Simulation summary

compound; case; theory; remark; log10(θ) at adsorption-desorption equilibrium for the intact molecule, 250 °C, reactions ignored
a-SiO2 with a surface OH coverage of 4.1 per nm²; "(cyclopentadienyl)tris(dimethylamido)hafnium adsorbed on a full inhibitor layer of 2,2,6,6-tetramethyl-3,5-heptanedione (enol) (bound by Hthd + OH* → C11H19O2* + H2O; 1.4 per nm²), surface cell area 1.45 nm², p = 10 Pa"; transition-state theory on optB88-vdW//r2SCAN+rVV10; "not checked against measurements; one patch of a glass that a learned potential made; the reference layer relaxed to a lower form; the slab has a lower form; with estimated vibrations"; -4.4